crystal	space group	theory	energy of formation [eV per atom]
Ni5InP	P4/mmm, tetragonal	r2SCAN+rVV10	-0.34
Zr2TaSi6	C222, orthorhombic	PBEsol	-0.63